{"formula": "Sc3SeS2", "sg": "P6_3/mmc, #194", "xc": "GGA-PBEsol", "heat of formation [eV/atom]": -1.92}
{"formula": "Ti9SnO20", "sg": "C2/m, #12", "xc": "r²SCAN", "heat of formation [eV/atom]": -3.16}
{"formula": "natisite-type lithium titanium silicate", "xc": "r²SCAN", "heat of formation [eV/atom]": -2.95}
{"formula": "W2Co3P", "sg": "P6_3/mmc, #194", "xc": "r²SCAN", "heat of formation [eV/atom]": -0.16}
{"formula": "MgMnTi2O6", "sg": "R3, #146", "xc": "r²SCAN", "heat of formation [eV/atom]": -3.05}
{"formula": "BaLa8Ir5", "sg": "I4/m", "xc": "r²SCAN", "heat of formation [eV/atom]": -0.50}
{"formula": "AlB2-type niobium diboride", "xc": "r²SCAN", "heat of formation [eV/atom]": -0.76, "measured": "formation enthalpy = -251 kJ/mol (298 K)"}
{"formula": "Co7Pd", "sg": "P-6m2, #187", "xc": "r²SCAN", "heat of formation [eV/atom]": 0.06}
{"formula": "HfTi2", "sg": "P6/mmm, #191", "xc": "GGA-PBEsol", "heat of formation [eV/atom]": -0.01}
{"formula": "Rb2WSe4 (rubidium tetraselenotungstate)", "sg": "Pnma, #62", "xc": "r2SCAN+rVV10", "heat of formation [eV/atom]": -0.98}
{"formula": "In3Te2", "sg": "R-3m, #166", "xc": "r²SCAN", "heat of formation [eV/atom]": -0.21}
{"formula": "RbScO2", "sg": "P6_3/mmc, #194", "xc": "r2SCANh", "heat of formation [eV/atom]": -2.95}
{"formula": "ThSb2 (thorium diantimonide)", "sg": "P4/nmm, #129", "xc": "r2SCAN+rVV10", "heat of formation [eV/atom]": -0.93}
{"formula": "HgAs2", "sg": "P6_3/mmc, #194", "xc": "r²SCAN", "heat of formation [eV/atom]": 0.01}
{"formula": "Ti3ON", "sg": "Pm", "xc": "r²SCAN", "heat of formation [eV/atom]": -1.84}
{"formula": "HfTi7N8", "sg": "Fm-3m", "xc": "r²SCAN", "heat of formation [eV/atom]": -1.92}